hexagonal BaSrZr2S6 in P-6m2 by PBE+rVV10L → calculated band gap Eg 0.00 eV
h-boron nitride, uniaxially strained by +2.4% along [11-20] by B3LYP → calculated band gap Eg 5.10 eV; vs experimental value: unstrained BN (hexagonal, P63/mmc): band gap = 6.4 eV (approximate)